Computed values

an extra Be atom in amorphous Ir45Ta55, relaxed from the largest voids, mean over sites | r2SCAN meta-GGA (remark: a learned potential made the glass) | Be magmom at the transition state of the easiest hop 0 Bohr magnetons | closest-atom distance from Be at the transition state of the lowest-barrier diffusion hop 2.17 Å
an extra Be atom in amorphous W50Si20N30, relaxed from the largest voids, mean over sites | r2SCAN meta-GGA (remark: a learned potential made the glass) | Be magmom at the transition state of the easiest hop 0 Bohr magnetons | closest-atom distance from Be at the transition state of the lowest-barrier diffusion hop 1.93 Å
an extra Be atom in amorphous Ti37Al27C36, relaxed from the largest voids, mean over sites | r2SCAN meta-GGA (remark: a learned potential made the glass) | magnetic moment of Be at rest 0 Bohr magnetons | dNN of Be at its relaxed site 1.87 Å
TiAlN2 (I41/amd), Be on N's site, an ordered alloy | r2SCAN meta-GGA | magnetic moment on the Be atom 0 Bohr magnetons | defect relaxation volume 7.1 Å^3 | closest Be-Ti contact 2.06 Å | closest Be-Al contact 2.15 Å